Computed values

When an O atom (neighbours Ga at 1.88 Å (which has 4 O), Zn at 2.02 Å (3 O), Zn at 2.06 Å (5 O), In at 2.34 Å (3 O); 2.62 Å from the defect) at an O vacancy (charge 0; the missing O was bonded to 1 In, 1 Ga and 1 Zn; nearest metals In at 1.6 Å, Ga at 1.6 Å, Zn at 2.7 Å, Zn at 3.1 Å and Ga at 3.4 Å) in InGaZnO4 (amorphous) is calculated with r²SCAN ΔSCF (remark: not checked against measurements; a learned potential made the glass), the core-electron binding energy shift ΔCEBE of O 1s from the O mean in the defect-free film is 0.31 eV.